LDA gives Ti₄CrN₄ [I4/m, no. 87] a net magnetic moment μ of 0.04 μB/atom.